Computed values

r²SCAN0 gives ScZrNbSi₃O₁₂ [I4₁md] a calculated electronic band gap of 5.37 eV.

HSEsol predicts that Y₇Cu₁₆Sc₈AsTe₃₂ [Cm] has a calculated electronic band gap of 0.84 eV.

HSE gives BaLa₂O₄ [Pnma] a calculated electronic band gap of 4.54 eV.

HSE predicts that MgSn5Si4Te12 [P312] has a calculated electronic band gap of 0.33 eV.

Measurements on La2Sn2O7 (Fd-3m) find an optical gap of 3.93 eV (cubic, hydrothermal powder, 13 nm crystallites, from absorption edge, UV-vis diffuse reflectance). HSE gives lanthanum stannate [Fd-3m] a calculated electronic band gap of 4.40 eV.

HSE gives ordered In₀.₅Al₀.₅Se₀.₃₇₅S₀.₆₂₅ [Cc] a calculated electronic band gap of 2.19 eV.

r²SCAN gives Au₂In₃ [P6₃/mmc] a calculated electronic band gap of 0.00 eV.

r²SCAN gives Al17P18H3 [Cm] a calculated electronic band gap of 1.84 eV.

r²SCAN predicts that Ti₂(CN₂)N₂ [I4/mmm] has a calculated electronic band gap of 1.03 eV.

HSE predicts that ZnF₂·H₂O [Cmcm] has a calculated electronic band gap of 6.21 eV.

HSE gives HfGa31Sb32 [P-43m] a calculated electronic band gap of 0.17 eV.

r²SCAN predicts that LiNi₄Ga₃Rh₄O₁₆ [P-4m2] has a calculated electronic band gap of 0.00 eV.

HSE predicts that Cd2SnGeN4 [I-42m] has a calculated electronic band gap of 0.79 eV.

HSE predicts that ordered Hf₁₄.₅Ti₀.₅O₁₆N₉ [Cm] has a calculated electronic band gap of 1.32 eV.

Measurements on AgAlSnSe4 (tetragonal) find a band gap of 1.85 eV. HSE predicts that AgAlSnSe₄ [I-4] has a calculated electronic band gap of 2.16 eV.

G0W0 with spin-orbit coupling gives Sr₃MgCdSb₂Te₂ [P3m1] a calculated electronic band gap of 1.66 eV.